When the band of the O-H stretch of OH bonded to Si (one mode per cell) at the reacting site after the step O-H* + O-Ru(EtCp)* → (O)2Ru* + EtCpH (earlier: Ru(EtCp)(dmpd) binds at O-H and loses dmpd as Hdmpd; dmpd = 2,4-dimethylpentadienyl) on amorphous SiO$_2$ surface with 4.1 OH groups per nm² (1.5 nm² per periodic cell) is calculated with r2SCAN+rVV10 (remark: such values missed their lab check in r2SCAN+rVV10; one small patch, and a learned potential made the glass; the product may have lower forms), the harmonic wavenumber is 3822 cm⁻¹, the ν$_{anh}$ (Morse estimate) is 3634 cm⁻¹ and the harmonic freq. (deuterated, H → D) is 2785 cm⁻¹.